Relaxed structures from a DFT study of an adatom of Pd on free-standing monolayer 1T-HfSe2

They can include metastable forms and reference structures, such as a clean host or a free molecule. Learned potentials proposed many of the starting structures, and made any amorphous part.

A slab (Hf36PdSe72, charge +2), relaxed in r2SCAN+rVV10:
109
Lattice="22.5286 0 0 -11.2643 19.5103 0 0 0 19" pbc="T T F"
Se 5.61 1.068 7.647
Se 9.388 1.07 7.621
Se 13.166 1.068 7.65
Se 3.751 4.332 7.624
Se 7.507 4.327 7.605
Se 11.27 4.327 7.606
Se 15.025 4.332 7.627
Se 1.854 7.574 7.648
Se 5.625 7.587 7.605
Se 9.388 7.586 7.594
Se 13.151 7.586 7.607
Se 16.921 7.573 7.65
Se -3.744 10.835 7.642
Se -0.01 10.835 7.642
Se 3.745 10.844 7.622
Se 7.506 10.846 7.606
Se 11.27 10.845 7.607
Se 15.03 10.844 7.623
Se -5.629 14.099 7.642
Se -1.876 14.09 7.638
Se 1.876 14.101 7.643
Se 9.388 14.095 7.627
Se 13.143 14.116 7.649
Se -3.761 17.334 7.641
Se 0.009 17.334 7.642
Se 1.817 1.049 7.748
Se -0.059 4.299 7.749
Se -1.877 7.566 7.685
Se 5.632 14.117 7.65
Se -7.527 17.351 7.684
Se 3.774 17.352 7.686
Se 11.263 17.41 7.75
Se 16.958 1.05 7.752
Se 20.651 1.082 7.834
Se 18.833 4.298 7.751
Se 7.512 17.411 7.752
Hf 3.762 0.002 9.249
Hf 5.651 3.248 9.187
Hf 13.124 3.248 9.19
Hf 1.921 3.275 9.183
Hf 9.388 3.251 9.162
Hf 16.854 3.275 9.187
Hf 3.763 6.519 9.187
Hf 7.514 6.504 9.157
Hf 11.261 6.505 9.158
Hf 15.013 6.519 9.19
Hf 9.388 9.75 9.158
Hf -5.628 9.76 9.189
Hf -1.877 9.753 9.217
Hf 1.875 9.76 9.187
Hf 5.633 9.754 9.163
Hf 13.143 9.754 9.164
Hf -7.502 13.006 9.189
Hf -3.752 13.007 9.199
Hf -0.001 13.007 9.199
Hf 3.749 13.007 9.189
Hf 7.499 12.991 9.19
Hf 11.276 12.99 9.19
Hf 9.388 16.207 9.186
Hf -5.632 16.258 9.216
Hf -1.876 16.255 9.198
Hf 1.879 16.258 9.218
Hf -3.75 19.503 9.186
Hf -0.002 19.503 9.188
Hf 15.014 0.003 9.253
Hf 0.007 6.506 9.251
Hf 18.768 6.506 9.252
Hf 13.142 16.25 9.251
Hf 5.634 16.251 9.253
Hf 18.786 0.005 9.425
Hf 22.52 0.004 9.423
Hf 20.652 3.24 9.424
Se 7.523 2.171 10.739
Se 11.251 2.171 10.741
Se 5.648 5.427 10.729
Se 9.387 5.421 10.717
Se 13.127 5.427 10.731
Se 3.765 8.679 10.74
Se 7.513 8.668 10.717
Se 11.262 8.668 10.718
Se 15.01 8.68 10.742
Se 5.63 11.908 10.741
Se 9.388 11.904 10.731
Se 13.146 11.908 10.741
Se 3.795 2.189 10.773
Se 14.98 2.19 10.777
Se 1.918 5.441 10.774
Se 16.857 5.442 10.777
Se -3.765 8.69 10.78
Se 0.012 8.69 10.779
Se -5.633 11.921 10.753
Se -1.876 11.929 10.764
Se 1.88 11.92 10.753
Se 7.511 15.128 10.777
Se 11.266 15.128 10.776
Se -7.496 15.154 10.779
Se -3.748 15.17 10.763
Se -0.005 15.17 10.764
Se 3.744 15.154 10.781
Se -5.609 18.425 10.778
Se -1.877 18.428 10.752
Se 1.855 18.425 10.78
Se 0.197 2.28 10.947
Se 18.58 2.28 10.95
Se -1.877 5.464 10.864
Se 9.389 18.199 10.949
Se -9.346 18.402 10.862
Se 5.593 18.402 10.864
Pd 20.652 1.082 11.406

A slab (Hf36PdSe72, charge +2, net moment 2 μB), relaxed in r2SCAN+rVV10:
109
Lattice="22.5286 0 0 -11.2643 19.5103 0 0 0 19" pbc="T T F"
Se 9.39 1.073 7.623
Se 3.753 4.335 7.628
Se 7.508 4.329 7.607
Se 11.271 4.329 7.607
Se 15.026 4.335 7.627
Se 5.626 7.589 7.607
Se 9.389 7.589 7.595
Se 13.153 7.589 7.607
Se -3.742 10.837 7.643
Se -0.007 10.838 7.643
Se 3.747 10.846 7.624
Se 7.507 10.848 7.607
Se 11.271 10.848 7.606
Se 15.032 10.846 7.623
Se -5.627 14.102 7.643
Se -1.874 14.092 7.64
Se 1.878 14.103 7.643
Se 9.39 14.097 7.627
Se 13.145 14.119 7.649
Se -3.759 17.337 7.643
Se 0.011 17.337 7.643
Se 5.612 1.071 7.65
Se 13.167 1.071 7.65
Se -1.875 7.568 7.686
Se 1.856 7.576 7.651
Se 16.923 7.576 7.65
Se 5.634 14.119 7.65
Se -7.525 17.354 7.685
Se 3.776 17.355 7.686
Se 1.82 1.053 7.751
Se 16.96 1.053 7.751
Se 20.654 1.086 7.834
Se -0.056 4.301 7.751
Se 18.835 4.301 7.751
Se 7.514 17.413 7.751
Se 11.265 17.413 7.751
Hf 1.924 3.279 9.187
Hf 5.654 3.251 9.191
Hf 9.389 3.253 9.165
Hf 13.125 3.251 9.19
Hf 16.855 3.279 9.187
Hf 3.765 6.523 9.191
Hf 7.516 6.507 9.159
Hf 11.263 6.507 9.158
Hf 15.014 6.523 9.19
Hf -5.626 9.762 9.189
Hf -1.875 9.756 9.218
Hf 1.876 9.763 9.189
Hf 5.635 9.756 9.165
Hf 9.389 9.752 9.159
Hf 13.144 9.756 9.164
Hf -7.5 13.008 9.188
Hf -3.75 13.01 9.2
Hf 0.001 13.01 9.2
Hf 3.75 13.009 9.189
Hf 7.5 12.992 9.19
Hf 11.279 12.992 9.189
Hf 9.39 16.208 9.186
Hf -5.63 16.26 9.218
Hf -1.874 16.257 9.2
Hf 1.881 16.261 9.218
Hf -3.748 19.505 9.189
Hf -0.001 19.506 9.189
Hf 3.765 0.005 9.252
Hf 15.015 0.005 9.253
Hf -3.758 6.509 9.253
Hf 0.009 6.51 9.253
Hf -9.383 16.252 9.252
Hf 5.635 16.253 9.252
Hf -0.005 0.006 9.421
Hf 18.785 0.006 9.422
Hf -1.874 3.243 9.422
Se 7.525 2.173 10.742
Se 11.254 2.173 10.742
Se 5.65 5.43 10.732
Se 9.39 5.424 10.718
Se 13.129 5.43 10.731
Se 3.767 8.682 10.742
Se 7.515 8.671 10.718
Se 11.264 8.671 10.718
Se 15.012 8.682 10.742
Se 5.632 11.911 10.742
Se 9.39 11.907 10.731
Se 13.148 11.911 10.741
Se 3.796 2.191 10.777
Se 14.983 2.192 10.777
Se 1.919 5.443 10.777
Se 16.86 5.443 10.777
Se -3.763 8.692 10.781
Se 0.013 8.692 10.781
Se -5.632 11.923 10.754
Se -1.875 11.931 10.765
Se 1.882 11.923 10.754
Se 7.513 15.131 10.776
Se 11.267 15.131 10.776
Se -7.495 15.157 10.78
Se -3.746 15.173 10.765
Se -0.003 15.173 10.765
Se 3.746 15.157 10.781
Se -5.607 18.427 10.78
Se -1.875 18.43 10.754
Se 1.858 18.427 10.781
Se -1.875 5.466 10.864
Se -9.345 18.405 10.863
Se 5.596 18.405 10.864
Se 0.198 2.282 10.95
Se 18.581 2.282 10.951
Se 9.39 18.202 10.95
Pd 20.653 1.085 11.405

A slab (Hf36PdSe72, charge +2), relaxed in r2SCAN+rVV10:
109
Lattice="22.5286 0 0 -11.2643 19.5103 0 0 0 19" pbc="T T F"
Se -1.883 7.578 7.44
Se 1.883 7.579 7.441
Se -3.764 10.834 7.43
Se 0.001 10.835 7.418
Se 3.765 10.834 7.432
Se -5.643 14.092 7.439
Se -1.881 14.094 7.418
Se 1.882 14.095 7.419
Se 5.644 14.092 7.441
Se -3.76 17.353 7.441
Se 0 17.355 7.433
Se 3.761 17.353 7.442
Se 1.876 1.084 7.503
Se 5.64 1.099 7.473
Se 9.388 1.096 7.461
Se 13.141 1.096 7.461
Se 16.888 1.099 7.473
Se 20.653 1.084 7.503
Se 0 4.319 7.478
Se 3.771 4.336 7.474
Se 7.508 4.335 7.48
Se 11.264 4.338 7.475
Se 15.02 4.335 7.479
Se 18.758 4.336 7.472
Se 5.642 7.582 7.46
Se 9.389 7.585 7.475
Se 13.139 7.585 7.474
Se 16.886 7.582 7.459
Se 7.519 10.833 7.459
Se 11.264 10.839 7.477
Se 15.01 10.832 7.458
Se 9.395 14.077 7.471
Se 13.133 14.077 7.47
Se 11.264 17.345 7.501
Se -7.525 17.353 7.477
Se 7.525 17.353 7.477
Hf 0.001 0 8.989
Hf 3.801 0.01 9.025
Hf 7.528 -0.001 9.018
Hf 11.264 0 9.01
Hf 15.001 -0.002 9.018
Hf 18.727 0.01 9.024
Hf 1.908 3.287 9.027
Hf 9.393 3.257 9.037
Hf 13.135 3.257 9.037
Hf 20.62 3.287 9.026
Hf -3.761 6.52 9.017
Hf 0 6.524 9.003
Hf 3.762 6.521 9.018
Hf 7.517 6.507 9.036
Hf 11.265 6.504 9.038
Hf 15.012 6.507 9.035
Hf 9.387 9.747 9.035
Hf 13.141 9.748 9.034
Hf -5.633 9.755 9.007
Hf -1.877 9.762 8.981
Hf 1.877 9.762 8.982
Hf 5.633 9.755 9.009
Hf -7.499 12.993 9.015
Hf -3.749 13.004 8.98
Hf 0 13.007 8.969
Hf 3.749 13.004 8.982
Hf 7.499 12.993 9.017
Hf -5.615 16.248 9.001
Hf 5.614 16.248 9.002
Hf 9.373 16.213 9.023
Hf 13.155 16.213 9.022
Hf -1.872 16.255 8.982
Hf 1.871 16.255 8.982
Hf 5.652 3.264 9.059
Hf 16.876 3.264 9.058
Hf 11.264 12.982 9.055
Se -1.871 11.927 10.538
Se 1.871 11.928 10.539
Se -3.743 15.167 10.55
Se 0 15.168 10.539
Se 3.753 2.167 10.595
Se 7.518 2.158 10.594
Se 11.264 2.156 10.587
Se 15.01 2.158 10.594
Se 18.775 2.167 10.595
Se -0.001 2.308 10.641
Se -1.879 5.448 10.578
Se 1.878 5.448 10.579
Se 5.628 5.433 10.594
Se 9.387 5.42 10.596
Se 13.142 5.42 10.596
Se 16.901 5.433 10.593
Se -3.744 8.686 10.563
Se 0 8.686 10.551
Se 3.744 8.686 10.565
Se 7.5 8.678 10.586
Se 11.265 8.671 10.595
Se 15.029 8.678 10.584
Se -5.615 11.925 10.562
Se 5.615 11.926 10.564
Se 9.374 11.92 10.592
Se 13.155 11.92 10.591
Se -7.486 15.159 10.576
Se 3.743 15.168 10.551
Se 7.487 15.16 10.578
Se 11.265 15.176 10.592
Se -9.264 18.353 10.641
Se -5.608 18.413 10.578
Se -1.871 18.41 10.565
Se 1.871 18.41 10.566
Se 5.609 18.414 10.579
Se 9.264 18.354 10.642
Pd -11.263 19.507 11.582

A slab (Hf36PdSe72, charge +2), relaxed in r2SCAN+rVV10:
109
Lattice="22.5286 0 0 -11.2643 19.5103 0 0 0 19" pbc="T T F"
Se 9.397 1.068 7.621
Se 3.755 4.33 7.631
Se 7.513 4.324 7.602
Se 11.28 4.324 7.602
Se 15.037 4.329 7.63
Se 5.629 7.585 7.602
Se 9.396 7.585 7.584
Se 13.163 7.584 7.6
Se -3.733 10.833 7.645
Se -0.002 10.833 7.646
Se 3.751 10.844 7.621
Se 7.512 10.847 7.599
Se 11.279 10.847 7.597
Se 15.042 10.844 7.619
Se -5.619 14.101 7.641
Se -1.867 14.089 7.64
Se 1.884 14.101 7.644
Se 5.639 14.12 7.649
Se 9.396 14.099 7.624
Se 13.153 14.12 7.647
Se -3.753 17.334 7.643
Se 0.018 17.334 7.644
Se 5.617 1.068 7.651
Se 13.177 1.067 7.652
Se -1.867 7.564 7.693
Se 1.86 7.572 7.654
Se 16.933 7.571 7.653
Se -7.519 17.354 7.687
Se 3.783 17.353 7.69
Se 16.969 1.05 7.76
Se 1.824 1.051 7.759
Se 20.661 1.084 7.844
Se -0.051 4.297 7.761
Se 18.844 4.297 7.761
Se 7.521 17.414 7.757
Se 11.271 17.413 7.755
Hf 7.522 6.504 9.149
Hf 11.27 6.504 9.149
Hf 9.396 9.75 9.146
Hf 5.659 3.248 9.19
Hf 13.133 3.248 9.19
Hf 1.928 3.275 9.197
Hf 9.396 3.251 9.159
Hf 16.864 3.274 9.195
Hf 3.771 6.519 9.191
Hf 15.021 6.519 9.189
Hf -5.619 9.759 9.189
Hf -1.868 9.753 9.223
Hf 1.883 9.759 9.191
Hf 5.642 9.754 9.158
Hf 13.151 9.754 9.155
Hf -7.494 13.006 9.185
Hf -3.743 13.007 9.2
Hf 0.008 13.007 9.201
Hf 3.758 13.006 9.188
Hf 7.508 12.991 9.184
Hf 11.284 12.991 9.183
Hf 9.397 16.209 9.19
Hf -5.624 16.258 9.218
Hf -1.867 16.255 9.2
Hf 1.889 16.258 9.221
Hf -3.742 19.503 9.189
Hf 0.006 19.503 9.19
Hf 3.77 0.003 9.257
Hf 15.023 0.003 9.259
Hf -3.752 6.505 9.26
Hf 0.015 6.505 9.261
Hf -9.378 16.25 9.253
Hf 5.643 16.25 9.256
Hf -0.001 0.004 9.433
Hf 18.793 0.004 9.435
Hf -1.868 3.239 9.437
Se 7.534 2.172 10.739
Se 11.259 2.172 10.74
Se 5.661 5.429 10.728
Se 9.397 5.424 10.71
Se 13.133 5.429 10.728
Se 3.778 8.68 10.74
Se 7.524 8.668 10.709
Se 11.269 8.668 10.708
Se 15.015 8.681 10.738
Se 5.641 11.907 10.737
Se 9.397 11.901 10.723
Se 13.153 11.907 10.735
Se 3.807 2.189 10.781
Se 14.986 2.19 10.781
Se 1.929 5.443 10.783
Se 16.863 5.443 10.782
Se -3.758 8.692 10.785
Se 0.022 8.692 10.786
Se -5.627 11.921 10.752
Se -1.869 11.93 10.767
Se 1.89 11.921 10.755
Se 7.519 15.124 10.777
Se 11.274 15.124 10.775
Se -7.488 15.152 10.779
Se -3.74 15.17 10.764
Se 0.003 15.17 10.766
Se 3.753 15.153 10.782
Se -5.598 18.424 10.782
Se -1.868 18.428 10.754
Se 1.863 18.424 10.784
Se -1.868 5.466 10.874
Se -9.336 18.4 10.869
Se 5.601 18.4 10.871
Se 0.206 2.279 10.962
Se 18.587 2.279 10.96
Se 9.397 18.197 10.957
Pd 20.66 1.08 11.416

A slab (Hf36PdSe72), relaxed in r2SCAN+rVV10:
109
Lattice="22.5286 0 0 -11.2643 19.5103 0 0 0 19" pbc="T T F"
Se 9.388 1.061 7.632
Se 3.741 4.328 7.64
Se 7.502 4.322 7.597
Se 11.274 4.322 7.598
Se 15.034 4.329 7.641
Se 5.616 7.588 7.597
Se 9.388 7.588 7.575
Se 13.159 7.588 7.599
Se 3.734 10.853 7.631
Se 7.502 10.855 7.598
Se 11.273 10.855 7.599
Se 15.041 10.852 7.633
Se 9.388 14.108 7.641
Se 5.606 1.061 7.667
Se 13.17 1.061 7.667
Se -1.877 7.568 7.718
Se 1.844 7.577 7.666
Se 16.931 7.577 7.668
Se -3.741 10.84 7.669
Se -0.013 10.84 7.668
Se -5.626 14.104 7.669
Se -1.877 14.092 7.668
Se 1.872 14.104 7.668
Se 5.626 14.127 7.667
Se 13.149 14.126 7.668
Se -3.761 17.332 7.669
Se 0.008 17.333 7.669
Se -7.526 17.354 7.718
Se 3.774 17.354 7.718
Se 1.815 1.047 7.785
Se 16.961 1.047 7.785
Se -0.064 4.301 7.785
Se 18.839 4.301 7.785
Se 7.509 17.417 7.786
Se 11.266 17.417 7.786
Se 20.652 1.085 7.876
Hf 7.512 6.505 9.134
Hf 11.263 6.506 9.136
Hf 9.387 9.754 9.136
Hf 11.264 -0.002 9.207
Hf 5.646 3.25 9.19
Hf 1.908 3.27 9.213
Hf 9.389 3.253 9.152
Hf 13.132 3.25 9.191
Hf 16.87 3.268 9.214
Hf 3.759 6.516 9.19
Hf 15.017 6.515 9.191
Hf -5.629 9.758 9.207
Hf -1.877 9.752 9.243
Hf 1.876 9.759 9.205
Hf 5.633 9.756 9.151
Hf 13.143 9.755 9.153
Hf -7.505 13.009 9.207
Hf -3.753 13.009 9.226
Hf 0 13.009 9.226
Hf 3.752 13.009 9.206
Hf 7.5 12.999 9.19
Hf 11.274 12.997 9.192
Hf 9.388 16.223 9.213
Hf -5.635 16.262 9.244
Hf -1.876 16.258 9.226
Hf 1.882 16.263 9.243
Hf -3.753 19.508 9.206
Hf 3.756 0.009 9.281
Hf 15.019 0.01 9.281
Hf 0.008 6.502 9.281
Hf 18.767 6.501 9.281
Hf 5.639 16.256 9.282
Hf 13.136 16.254 9.28
Hf 18.794 0.01 9.475
Hf 22.513 0.011 9.478
Hf 20.654 3.234 9.476
Se 7.529 2.184 10.738
Se 11.246 2.184 10.739
Se 5.657 5.435 10.721
Se 9.387 5.43 10.696
Se 13.118 5.435 10.722
Se 3.778 8.682 10.737
Se 7.517 8.668 10.695
Se 11.257 8.668 10.696
Se 14.997 8.682 10.739
Se 5.636 11.9 10.738
Se 9.387 11.895 10.722
Se 13.139 11.9 10.739
Se 3.809 2.199 10.791
Se 14.967 2.198 10.791
Se 1.931 5.452 10.791
Se 16.845 5.452 10.792
Se -3.768 8.696 10.801
Se 0.016 8.696 10.8
Se -5.638 11.921 10.771
Se -1.876 11.931 10.787
Se 1.884 11.92 10.77
Se 7.51 15.114 10.791
Se 11.266 15.115 10.791
Se -7.496 15.151 10.801
Se -3.748 15.172 10.787
Se -0.005 15.172 10.787
Se 3.742 15.151 10.801
Se -5.604 18.429 10.801
Se -1.877 18.435 10.77
Se 1.851 18.429 10.801
Se -1.876 5.475 10.896
Se -9.338 18.4 10.897
Se 5.586 18.4 10.896
Se 0.207 2.288 10.978
Se 18.57 2.288 10.977
Se 9.389 18.191 10.978
Pd 20.652 1.086 11.425

A slab (Hf36PdSe72, charge +1, net moment 1 μB), relaxed in r2SCAN+rVV10:
109
Lattice="22.5286 0 0 -11.2643 19.5103 0 0 0 19" pbc="T T F"
Se 9.388 1.065 7.621
Se 3.744 4.329 7.629
Se 7.503 4.323 7.596
Se 11.273 4.323 7.596
Se 15.03 4.33 7.63
Se 5.619 7.586 7.595
Se 9.387 7.585 7.576
Se 13.156 7.586 7.595
Se -3.741 10.836 7.648
Se -0.011 10.836 7.648
Se 3.739 10.847 7.619
Se 15.036 10.848 7.619
Se 7.504 10.851 7.594
Se 11.271 10.851 7.594
Se -5.627 14.103 7.648
Se -1.876 14.091 7.645
Se 1.875 14.103 7.648
Se 9.388 14.104 7.63
Se -3.762 17.334 7.649
Se 0.01 17.334 7.649
Se 5.606 1.064 7.655
Se 13.169 1.065 7.654
Se -1.876 7.565 7.699
Se 1.848 7.572 7.654
Se 16.927 7.573 7.653
Se 5.631 14.123 7.653
Se 13.145 14.123 7.652
Se -7.528 17.354 7.698
Se 3.776 17.354 7.697
Se 1.814 1.047 7.769
Se 16.962 1.049 7.768
Se -0.064 4.298 7.769
Se 18.839 4.298 7.768
Se 7.513 17.415 7.77
Se 11.263 17.416 7.77
Se 20.652 1.082 7.86
Hf 7.513 6.505 9.14
Hf 11.263 6.505 9.139
Hf 5.633 9.754 9.149
Hf 9.388 9.752 9.137
Hf 13.143 9.754 9.149
Hf 5.649 3.248 9.184
Hf 13.128 3.249 9.184
Hf 1.917 3.273 9.198
Hf 9.388 3.251 9.151
Hf 16.861 3.272 9.198
Hf 3.761 6.519 9.185
Hf 15.015 6.517 9.185
Hf -5.628 9.758 9.19
Hf -1.877 9.751 9.224
Hf 1.875 9.759 9.19
Hf -7.503 13.006 9.189
Hf -3.752 13.007 9.203
Hf -0.001 13.006 9.204
Hf 3.751 13.007 9.189
Hf 7.499 12.993 9.183
Hf 11.276 12.992 9.184
Hf 9.388 16.212 9.201
Hf -5.634 16.259 9.224
Hf -1.877 16.256 9.204
Hf 1.88 16.259 9.224
Hf -3.752 19.505 9.191
Hf -0.001 19.505 9.191
Hf 3.758 0.005 9.265
Hf 15.017 0.005 9.263
Hf 0.007 6.502 9.265
Hf 18.766 6.502 9.264
Hf 5.636 16.253 9.264
Hf 13.139 16.25 9.263
Hf 18.791 0.006 9.452
Hf 22.517 0.006 9.455
Hf 20.653 3.236 9.455
Se 7.526 2.176 10.734
Se 11.249 2.176 10.734
Se 5.653 5.43 10.72
Se 9.387 5.425 10.699
Se 13.121 5.43 10.72
Se 3.772 8.681 10.733
Se 7.515 8.667 10.698
Se 11.259 8.667 10.698
Se 15.002 8.682 10.732
Se 5.632 11.903 10.732
Se 9.387 11.897 10.718
Se 13.143 11.902 10.732
Se 3.802 2.194 10.781
Se 14.974 2.194 10.781
Se 1.926 5.446 10.781
Se 16.849 5.448 10.78
Se -3.768 8.694 10.785
Se 0.014 8.693 10.785
Se -5.636 11.92 10.753
Se -1.877 11.93 10.767
Se 1.882 11.919 10.753
Se -7.496 15.15 10.784
Se 3.742 15.15 10.784
Se 7.51 15.119 10.781
Se 11.267 15.117 10.78
Se -3.748 15.17 10.767
Se -0.005 15.17 10.767
Se -5.605 18.425 10.785
Se -1.877 18.43 10.755
Se 1.852 18.425 10.785
Se -1.878 5.47 10.881
Se -9.341 18.396 10.88
Se 5.587 18.397 10.878
Se 0.201 2.281 10.962
Se 18.573 2.283 10.964
Se 9.389 18.193 10.968
Pd 20.65 1.083 11.424

A slab (Hf36PdSe72, charge +1, net moment 1 μB), relaxed in r2SCAN+rVV10:
109
Lattice="22.5286 0 0 -11.2643 19.5103 0 0 0 19" pbc="T T F"
Se -1.878 7.585 7.429
Se 1.885 7.583 7.438
Se 16.886 7.583 7.44
Se -3.759 10.839 7.418
Se 0.004 10.841 7.415
Se 3.765 10.838 7.427
Se 7.517 10.831 7.446
Se 15.012 10.83 7.437
Se -5.636 14.096 7.428
Se -1.877 14.099 7.417
Se 1.884 14.098 7.419
Se 5.643 14.095 7.434
Se 13.137 14.075 7.449
Se -3.758 17.356 7.445
Se 0.002 17.357 7.437
Se 3.764 17.356 7.443
Se 1.88 1.087 7.508
Se 5.635 1.096 7.483
Se 9.385 1.093 7.465
Se 13.143 1.092 7.461
Se 16.893 1.097 7.47
Se 20.655 1.086 7.5
Se 0.005 4.326 7.471
Se 3.767 4.334 7.478
Se 7.505 4.33 7.481
Se 11.261 4.332 7.47
Se 15.019 4.331 7.467
Se 18.762 4.337 7.461
Se 5.641 7.581 7.454
Se 9.387 7.579 7.463
Se 13.136 7.579 7.456
Se 11.263 10.834 7.455
Se 9.395 14.076 7.452
Se -7.519 17.359 7.476
Se 7.529 17.358 7.478
Se 11.267 17.35 7.494
Hf 0.005 0.009 8.992
Hf 3.796 0.007 9.037
Hf 7.525 -0.002 9.025
Hf 11.264 0.001 9.013
Hf 15.004 -0.001 9.018
Hf 18.733 0.018 9.023
Hf -1.899 3.29 9.022
Hf 1.896 3.289 9.036
Hf 9.392 3.257 9.037
Hf 13.138 3.258 9.03
Hf 16.882 3.268 9.043
Hf -3.758 6.52 8.998
Hf -0.001 6.526 8.997
Hf 3.759 6.52 9.014
Hf 7.514 6.506 9.028
Hf 11.266 6.503 9.026
Hf 15.016 6.509 9.014
Hf 9.388 9.746 9.016
Hf 13.145 9.746 9.008
Hf -5.631 9.754 8.986
Hf -1.878 9.763 8.973
Hf 1.878 9.763 8.977
Hf 5.632 9.754 8.999
Hf -7.498 12.992 8.993
Hf -3.749 13.002 8.973
Hf 0.001 13.008 8.968
Hf 3.751 13.005 8.978
Hf 7.5 12.99 9.002
Hf 11.268 12.978 9.027
Hf -5.618 16.245 8.999
Hf 5.622 16.25 8.999
Hf 9.382 16.207 9.008
Hf 13.155 16.21 9.007
Hf -1.873 16.255 8.983
Hf 1.875 16.255 8.983
Hf 5.645 3.263 9.062
Se -3.749 8.689 10.545
Se -0.001 8.691 10.542
Se -5.618 11.921 10.543
Se -1.872 11.928 10.531
Se 1.875 11.929 10.534
Se -3.744 15.164 10.545
Se 0.003 15.168 10.538
Se 3.749 15.168 10.547
Se 3.75 2.169 10.599
Se 7.517 2.159 10.595
Se 11.267 2.159 10.583
Se 15.015 2.163 10.584
Se 18.776 2.174 10.587
Se -0.013 2.315 10.631
Se 5.628 5.436 10.59
Se 9.387 5.422 10.588
Se 13.145 5.423 10.581
Se 16.9 5.437 10.575
Se -1.886 5.46 10.565
Se 1.878 5.457 10.576
Se 3.748 8.69 10.556
Se 7.503 8.679 10.572
Se 11.267 8.672 10.574
Se 15.028 8.678 10.562
Se 5.621 11.925 10.553
Se 9.381 11.918 10.57
Se 13.153 11.916 10.566
Se -7.487 15.145 10.56
Se 7.494 15.154 10.564
Se 11.268 15.166 10.576
Se -9.276 18.328 10.634
Se 9.273 18.341 10.634
Se -5.613 18.407 10.582
Se -1.869 18.41 10.567
Se 1.875 18.412 10.565
Se 5.617 18.414 10.575
Pd 11.258 19.489 11.585

A slab (Hf36PdSe72, charge +1, net moment 1 μB), relaxed in r2SCAN+rVV10:
109
Lattice="22.5286 0 0 -11.2643 19.5103 0 0 0 19" pbc="T T F"
Se 5.607 1.066 7.649
Se 9.391 1.066 7.615
Se 3.743 4.328 7.63
Se 7.503 4.324 7.592
Se 11.275 4.324 7.595
Se 15.035 4.327 7.634
Se 1.849 7.572 7.649
Se 5.621 7.586 7.592
Se 9.391 7.587 7.575
Se 13.158 7.585 7.595
Se -3.742 10.834 7.64
Se -0.01 10.835 7.639
Se 3.742 10.848 7.613
Se 15.036 10.846 7.616
Se 7.506 10.852 7.593
Se 11.272 10.852 7.594
Se -5.629 14.102 7.639
Se -1.876 14.091 7.633
Se 1.877 14.103 7.64
Se 9.388 14.106 7.633
Se -3.762 17.335 7.639
Se 0.012 17.335 7.641
Se 13.174 1.064 7.654
Se -1.876 7.563 7.695
Se 16.929 7.57 7.653
Se 5.633 14.125 7.652
Se 13.145 14.123 7.651
Se -7.529 17.354 7.692
Se 3.778 17.355 7.699
Se 1.814 1.049 7.769
Se 16.963 1.047 7.775
Se -0.064 4.296 7.771
Se 18.839 4.297 7.773
Se 7.512 17.418 7.775
Se 11.263 17.415 7.771
Se 20.653 1.083 7.869
Hf 9.391 3.253 9.148
Hf 7.513 6.505 9.134
Hf 11.263 6.505 9.138
Hf 5.636 9.754 9.146
Hf 9.388 9.752 9.136
Hf 13.143 9.753 9.149
Hf 5.649 3.249 9.182
Hf 13.131 3.249 9.186
Hf 1.914 3.271 9.202
Hf 16.867 3.269 9.208
Hf 3.761 6.516 9.182
Hf 15.016 6.515 9.186
Hf -5.628 9.758 9.186
Hf -1.875 9.752 9.216
Hf 1.878 9.759 9.183
Hf -7.503 13.006 9.184
Hf -3.751 13.006 9.192
Hf 0.001 13.007 9.192
Hf 3.753 13.006 9.185
Hf 7.502 12.997 9.185
Hf 11.275 12.995 9.184
Hf 9.39 16.219 9.206
Hf -5.63 16.258 9.214
Hf -1.874 16.256 9.193
Hf 1.882 16.259 9.218
Hf -3.75 19.506 9.183
Hf 0 19.506 9.187
Hf 3.762 0.004 9.26
Hf 15.017 0.006 9.269
Hf 0.01 6.505 9.263
Hf 18.769 6.503 9.266
Hf 5.637 16.251 9.267
Hf 13.142 16.252 9.262
Hf 18.787 0.005 9.462
Hf 22.52 0.007 9.454
Hf 20.655 3.239 9.459
Se 7.528 2.175 10.728
Se 11.248 2.175 10.731
Se 5.657 5.431 10.717
Se 9.389 5.425 10.697
Se 13.124 5.431 10.721
Se 3.773 8.682 10.727
Se 7.517 8.667 10.695
Se 11.261 8.668 10.697
Se 15.006 8.682 10.731
Se -5.631 11.921 10.746
Se 1.882 11.92 10.745
Se 5.632 11.902 10.729
Se 9.39 11.897 10.719
Se 13.146 11.905 10.73
Se -1.875 18.428 10.746
Se 3.805 2.192 10.779
Se 14.972 2.193 10.786
Se 16.853 5.448 10.785
Se 1.928 5.45 10.779
Se -3.763 8.696 10.781
Se 0.016 8.697 10.779
Se -1.875 11.932 10.757
Se 3.741 15.149 10.782
Se 7.509 15.116 10.783
Se 11.27 15.121 10.782
Se -7.491 15.151 10.779
Se -3.745 15.17 10.756
Se -0.006 15.169 10.758
Se -5.601 18.424 10.778
Se 1.852 18.423 10.783
Se -1.872 5.475 10.883
Se -9.334 18.398 10.878
Se 5.588 18.396 10.886
Se 0.207 2.284 10.972
Se 18.578 2.283 10.97
Se 9.391 18.192 10.973
Pd 20.658 1.082 11.425
